First-principles data

When ZnPt2Li [I4/mmm, no. 139] is calculated with r2SCAN, the computed band gap is 0.00 eV. We ran r2SCAN+rVV10, for the best-conducting or the mean polarisation on Li2HgBi [Fm-3m] and found that its photon energy at which transitions between bands give an ε2 of 1 for the best-conducting or the mean polarisation is 0.43 eV.